DFT results

We ran r²SCAN on Br6HfSe2Zn3 (#14) (remark: doubtful: it includes the strain energy of another functional's geometry) and found that its enthalpy of formation is -1.19 eV/atom. When FePb2Rh4Zn (#123) is calculated with MACE-MPA-0 (machine-learned potential), the enthalpy of formation is -0.08 eV/atom. We ran HSE06 on Pd4RhZn5 (#123) (remark: doubtful: it includes the strain energy of another functional's geometry) and found that its enthalpy of formation is -0.70 eV/atom. When Ca2Sb2Sr2Te (#139) is calculated with PBEsol, the enthalpy of formation is -0.94 eV/atom. When KS2ScSe2Si (#4) is calculated with PBEsol, the enthalpy of formation is -1.23 eV/atom. We ran optPBE-vdW on Mn5Sc4W (#123) (remark: doubtful: it includes the strain energy of another functional's geometry) and found that its enthalpy of formation is 0.04 eV/atom. We ran HSE06 on AgAlLa4Zn2 (#5) (remark: doubtful: it includes the strain energy of another functional's geometry) and found that its enthalpy of formation is -0.33 eV/atom. We ran LAK on LaLuH2O2S2 (Pm) (remark: doubtful: it includes the strain energy of another functional's geometry) and found that its enthalpy of formation is -2.29 eV/atom.